Simulation summary

Compound & System & Theory & Remark & Result \\
\hline
a shorted capacitor of polar (Pca21) Hf0.5Zr0.5O2 (001) between Ti-ended TiN(111) electrodes & 8 cation planes thick, ordered alloy, at -1% biaxial strain, rock-salt TiN strained to fit the film, abrupt single-domain model, polarization counted from cubic fluorite, at the interface that the polarization points away from & r²SCAN+rVV10 & not checked against measurements & interlayer spacing between the last cation layer of the film and the first electrode layer 2.79 Å; first-layer buckling of the electrode 0.16 Å; electrode Bader charge (half nearest the interface) 6.16 e/nm²; avg. Bader charge, outermost film O -1.40 e; maximum protrusion of film oxygen beyond the film's outermost cations 1.68 Å \\
a shorted capacitor of wurtzite ZnO (0001) between Si-ended NiSi2(111) electrodes & 8 cation planes thick, fluorite-type NiSi2 strained to fit the film, abrupt single-domain model, at the interface that the polarization points toward & r²SCAN+rVV10 & not checked against measurements & interlayer spacing between the last cation layer of the film and the first electrode layer 2.21 Å; first-layer buckling of the electrode 0.01 Å; electrode Bader charge (half nearest the interface) -0.94 e/nm²; avg. Bader charge, outermost film O -1.25 e; maximum protrusion of film oxygen beyond the film's outermost cations -0.68 Å \\
polar Pca2_1 Hf$_{0.5}$Zr$_{0.5}$O$_2$(111) slab between the (0001) faces of two ruthenium electrodes shorted together & 6 cation planes thick, ordered alloy, hcp Ru strained to fit the film, abrupt single-domain model, polarization counted from cubic fluorite, with 1/2 O added and 1/2 H added for each outermost cation at its top interface, polarized toward the top interface, at the interface that the polarization points toward & r²SCAN+rVV10 & not checked against measurements; the film became distorted at an interface; the film reconstructed here & interlayer spacing between the last cation layer of the film and the first electrode layer 3.16 Å; first-layer buckling of the electrode 0.17 Å; electrode Bader charge (half nearest the interface) 2.61 e/nm²; avg. Bader charge, outermost film H 0.12 e; avg. Bader charge, outermost film O -1.25 e; maximum protrusion of film hydrogen beyond the film's outermost cations 1.64 Å \\
polar Pca2_1 Hf$_{0.5}$Zr$_{0.5}$O$_2$(001) slab between the (110) faces of two molybdenum electrodes shorted together & 8 cation planes thick, ordered alloy, bcc Mo strained to fit the film, abrupt single-domain model, polarization counted from cubic fluorite, with 1/2 O removed for each outermost cation at its top interface, polarized away from the top interface, at the interface that the polarization points away from & r²SCAN+rVV10 & not checked against measurements & interlayer spacing between the last cation layer of the film and the first electrode layer 2.68 Å; first-layer buckling of the electrode 0.19 Å; electrode Bader charge (half nearest the interface) -0.16 e/nm²; avg. Bader charge, outermost film O -1.26 e; maximum protrusion of film oxygen beyond the film's outermost cations 1.31 Å \\
metal-ferroelectric-metal stack of (001)-oriented Pca2_1 ZrO$_2$ and Si-terminated NiSi$_2$(001) at zero bias & 8 cation planes thick, fluorite-type NiSi2 strained to fit the film, abrupt single-domain model, polarization counted from cubic fluorite, at the interface that the polarization points toward & r²SCAN+rVV10 & not checked against measurements; the electrode is strained by up to 5.8%; an electrode reconstructed & interlayer spacing between the last cation layer of the film and the first electrode layer 2.28 Å; first-layer buckling of the electrode 0.03 Å; electrode Bader charge (half nearest the interface) 1.85 e/nm²; avg. Bader charge, outermost film O -1.50 e; maximum protrusion of film oxygen beyond the film's outermost cations 0.58 Å \\
zero-bias junction of w-Al$_{0.67}$Sc$_{0.33}$N(0001) with Ti-terminated TiN(111) on both sides & 8 cation planes thick, ordered alloy with zigzag chains of the rarer cation, rock-salt TiN strained to fit the film, abrupt single-domain model, with 1 N added for each outermost cation at its top interface, polarized toward the top interface, at the interface that the polarization points toward & r²SCAN+rVV10 & not checked against measurements; the electrode is strained by up to 5.6% & interlayer spacing between the last cation layer of the film and the first electrode layer 2.95 Å; first-layer buckling of the electrode 0.18 Å; electrode Bader charge (half nearest the interface) 12.39 e/nm²; avg. Bader charge, outermost film N -1.94 e; maximum protrusion of film nitrogen beyond the film's outermost cations 1.86 Å \\
short-circuited TiN(111)/ZrO$_2$(100)/TiN(111) heterostructure with Ti-terminated TiN and with ZrO$_2$ in the tetragonal P42/nmc phase & 8 cation planes thick, clamped to the polar phase's lattice, pseudocubic indices, fourfold axis in the plane along the polar phase's long axis, rock-salt TiN strained to fit the film, abrupt single-domain model, at the narrower of its two interfaces & r²SCAN+rVV10 & not checked against measurements & interlayer spacing between the last cation layer of the film and the first electrode layer 2.66 Å; first-layer buckling of the electrode 0.17 Å; electrode Bader charge (half nearest the interface) 5.82 e/nm²; avg. Bader charge, outermost film O -1.41 e; maximum protrusion of film oxygen beyond the film's outermost cations 1.52 Å \\
a shorted capacitor of tetragonal (P4mm) BaTiO3 (001) between Cr(001) electrodes & 17 cation planes thick, ending in TiO2, bcc Cr strained to fit the film, abrupt single-domain model, at the interface that the polarization points away from & r²SCAN+rVV10 & not checked against measurements & interlayer spacing between the last cation layer of the film and the first electrode layer 1.95 Å; first-layer buckling of the electrode 0.00 Å; electrode Bader charge (half nearest the interface) 3.14 e/nm²; avg. Bader charge, outermost film O -1.26 e; maximum protrusion of film oxygen beyond the film's outermost cations 0.08 Å \\
tetragonal (P4mm) PbTiO$_3$(001) sandwiched between RuO$_2$-terminated SrRuO$_3$(001) electrodes under short-circuit conditions & 17 cation planes thick, ending in PbO, cubic perovskite SrRuO3 strained to fit the film, abrupt single-domain model, with Sr in place of all the outermost cations at its top interface, polarized toward the top interface, at the interface that the polarization points away from & r²SCAN+rVV10 & not checked against measurements & interlayer spacing between the last cation layer of the film and the first electrode layer 2.26 Å; first-layer buckling of the electrode 0.11 Å; electrode Bader charge (half nearest the interface) -0.08 e/nm²; avg. Bader charge, outermost film O -1.12 e; maximum protrusion of film oxygen beyond the film's outermost cations 0.23 Å \\
MFM capacitor at 0 V (ferroelectric: tetragonal P4mm PbTiO$_3$ (001), both electrodes: Pt (001)) & 17 cation planes thick, ending in TiO2, fcc Pt strained to fit the film, abrupt single-domain model, with Zr in place of all the outermost cations at its top interface, polarized away from the top interface, at the interface that the polarization points toward & r²SCAN+rVV10 & not checked against measurements & interlayer spacing between the last cation layer of the film and the first electrode layer 2.06 Å; first-layer buckling of the electrode 0.00 Å; electrode Bader charge (half nearest the interface) -2.17 e/nm²; avg. Bader charge, outermost film O -1.19 e; maximum protrusion of film oxygen beyond the film's outermost cations -0.43 Å \\
wurtzite Al$_{0.67}$Sc$_{0.33}$N(0001) film sandwiched between two Pt(111) electrodes under short-circuit boundary conditions & 8 cation planes thick, ordered alloy with zigzag chains of the rarer cation, fcc Pt strained to fit the film, abrupt single-domain model, with 1/3 N removed and 1/3 O added for each outermost cation at its top interface, polarized toward the top interface, at the interface that the polarization points toward & r²SCAN+rVV10 & not checked against measurements & interlayer spacing between the last cation layer of the film and the first electrode layer 2.30 Å; first-layer buckling of the electrode 0.09 Å; electrode Bader charge (half nearest the interface) -6.94 e/nm²; avg. Bader charge, outermost film N -2.23 e; avg. Bader charge, outermost film O -1.60 e; maximum protrusion of film nitrogen beyond the film's outermost cations -0.67 Å \\
polar Pca2_1 ZrO$_2$(001) slab between the (110) faces of two tungsten electrodes shorted together & 6 cation planes thick, bcc W strained to fit the film, abrupt single-domain model, polarization counted from cubic fluorite, at the interface that the polarization points away from & r²SCAN+rVV10 & not checked against measurements & interlayer spacing between the last cation layer of the film and the first electrode layer 2.80 Å; first-layer buckling of the electrode 0.23 Å; electrode Bader charge (half nearest the interface) 3.14 e/nm²; avg. Bader charge, outermost film O -1.26 e; maximum protrusion of film oxygen beyond the film's outermost cations 1.41 Å \\
MFM capacitor at 0 V (ferroelectric: tetragonal P4mm KNbO$_3$ (001), both electrodes: Al (001)) & 16 cation planes thick, ending in NbO2 below and KO above, fcc Al strained to fit the film, abrupt single-domain model, polarized toward the top interface, at the interface that the polarization points toward & r²SCAN+rVV10 & not checked against measurements; an electrode reconstructed & interlayer spacing between the last cation layer of the film and the first electrode layer 2.59 Å; first-layer buckling of the electrode 1.06 Å; electrode Bader charge (half nearest the interface) 3.66 e/nm²; avg. Bader charge, outermost film O -1.49 e; maximum protrusion of film oxygen beyond the film's outermost cations 0.29 Å \\
wurtzite-phase AlN(0001) film with top and bottom NiSi$_2$(110) electrodes shorted together & 8 cation planes thick, fluorite-type NiSi2 strained to fit the film, abrupt single-domain model, at the interface that the polarization points toward & r²SCAN+rVV10 & not checked against measurements; an electrode reconstructed & interlayer spacing between the last cation layer of the film and the first electrode layer 2.41 Å; first-layer buckling of the electrode 0.14 Å; electrode Bader charge (half nearest the interface) -5.75 e/nm²; avg. Bader charge, outermost film N -2.39 e; maximum protrusion of film nitrogen beyond the film's outermost cations -0.54 Å \\
polar Pca2_1 ZrO$_2$(001) slab between the (111) faces of two aluminum electrodes shorted together & 8 cation planes thick, fcc Al strained to fit the film, abrupt single-domain model, polarization counted from cubic fluorite, at the interface that the polarization points toward & r²SCAN+rVV10 & not checked against measurements; the electrode is strained by up to 6.5% & interlayer spacing between the last cation layer of the film and the first electrode layer 2.43 Å; first-layer buckling of the electrode 0.25 Å; electrode Bader charge (half nearest the interface) 1.52 e/nm²; avg. Bader charge, outermost film O -1.48 e; maximum protrusion of film oxygen beyond the film's outermost cations 0.46 Å \\
wurtzite Al$_{0.86}$Sc$_{0.14}$N(0001) film sandwiched between two Pt(111) electrodes under short-circuit boundary conditions & 8 cation planes thick, ordered alloy with zigzag chains of the rarer cation, fcc Pt strained to fit the film, abrupt single-domain model, at the interface that the polarization points toward & r²SCAN+rVV10 & not checked against measurements & interlayer spacing between the last cation layer of the film and the first electrode layer 2.38 Å; first-layer buckling of the electrode 0.16 Å; electrode Bader charge (half nearest the interface) -6.16 e/nm²; avg. Bader charge, outermost film N -2.28 e; maximum protrusion of film nitrogen beyond the film's outermost cations -0.48 Å \\